Task: estimate the r2SCAN on r2SCAN+rVV10 geometries result for a surface W atom (bonded to O and 10 W, and to In of the adsorbate; 1.2 Å below the adsorbate-free surface's top heavy atom; one of 2 alike) beside the adsorbed product of the step InMe3 → InMe2* + Me* on W(110), with half a layer of O in threefold hollows (2×1) (coverage 0.88 per nm²) (remark: the product may have lower forms).
Answer: Bader charge of W (ground state) 0.35 e and Bader charge of W (with the core hole, counting its charge) -0.23 e